We ran PW6B95-D3(BJ)//ωB97X-D3(BJ) on the gas-phase formation of GeH3N(CH3)2 and SiH4 from GeH4 and SiH3N(CH3)2 via ligand exchange (remark: not checked against measurements) and found that its activation enthalpy at 298 K (from separated reactants, singlet path) is 135.6 kJ/mol.